DFT results

Li2HgSiSe4 (I-42m) was studied in r²SCAN's bands fitted to HSE06's (with spin-orbit coupling), where its band-gap energy of the bands employed, from HSE06 with spin-orbit coupling (SOC) equals 2.16 eV.
Within r²SCAN's bands fitted to HSE06's (with spin-orbit coupling), BaMg2P2 (P-3m1, #164) is found to have a band-gap energy of the bands employed, from HSE06 with spin-orbit coupling (SOC) of 1.76 eV.
Within r²SCAN's bands fitted to HSE06's (with spin-orbit coupling), SrGa4Se7 (Pmn21, #31) is found to have a band-gap energy of the bands employed, from HSE06 with spin-orbit coupling (SOC) of 2.70 eV.
Sr3Ga2P4 (C2/c, #15) was studied in r²SCAN's bands fitted to HSE06's (with spin-orbit coupling), where its band-gap energy of the bands employed, from HSE06 with spin-orbit coupling (SOC) equals 1.76 eV.
GeSiO3 (R-3, #148) was studied in r²SCAN's bands fitted to HSE06's (with spin-orbit coupling), where its band-gap energy of the bands employed, from HSE06 with spin-orbit coupling (SOC) equals 3.63 eV.
LaBi3Te6 (P21/m, #11) was studied in r²SCAN's bands fitted to HSE06's (with spin-orbit coupling), where its band-gap energy of the bands employed, from HSE06 with spin-orbit coupling (SOC) equals 0.23 eV.
Within r²SCAN's bands fitted to HSE06's (with spin-orbit coupling), Cd4GeSe6 (Cc, #9) is found to have a band-gap energy of the bands employed, from HSE06 with spin-orbit coupling (SOC) of 1.59 eV.
Within r²SCAN's bands fitted to HSE06's (with spin-orbit coupling), BiRhSe (P213, #198) is found to have a band-gap energy of the bands employed, from HSE06 with spin-orbit coupling (SOC) of 0.54 eV.
ZnAlAsSe (R3m) was studied in r²SCAN's bands fitted to HSE06's (with spin-orbit coupling), where its band-gap energy of the bands employed, from HSE06 with spin-orbit coupling (SOC) equals 2.31 eV.
Within r²SCAN's bands fitted to HSE06's (with spin-orbit coupling), ordered ZnTe0.5S0.5 (I-42d, #122) (temperature: 600, bands: hse06, carriers: holes, doping: 19) is found to have a band-gap energy of the bands employed, from HSE06 with spin-orbit coupling (SOC) of 2.39 eV.
Within r²SCAN's bands fitted to HSE06's (with spin-orbit coupling), pseudobrookite-type MgTi2O5 is found to have a band-gap energy of the bands employed, from HSE06 with spin-orbit coupling (SOC) of 4.45 eV.
Within r²SCAN's bands fitted to HSE06's (with spin-orbit coupling), Ag2MgGeSe4 (I-4, #82) is found to have a band-gap energy of the bands employed, from HSE06 with spin-orbit coupling (SOC) of 1.54 eV.
Cu2MgSiTeSe3 (Cm, #8) was studied in r²SCAN's bands fitted to HSE06's (with spin-orbit coupling), where its band-gap energy of the bands employed, from HSE06 with spin-orbit coupling (SOC) equals 1.70 eV.
kesterite Ag2ZnSnTe4 was studied in r²SCAN's bands fitted to HSE06's (with spin-orbit coupling), where its band-gap energy of the bands employed, from HSE06 with spin-orbit coupling (SOC) equals 0.69 eV.
Within r²SCAN's bands fitted to HSE06's (with spin-orbit coupling), Bi3SbO7 (P-1, #2) is found to have a band-gap energy of the bands employed, from HSE06 with spin-orbit coupling (SOC) of 3.27 eV.
Within r²SCAN's bands fitted to HSE06's (with spin-orbit coupling), Cu2HgSiS4 (Pmn21) is found to have a band-gap energy of the bands employed, from HSE06 with spin-orbit coupling (SOC) of 1.69 eV.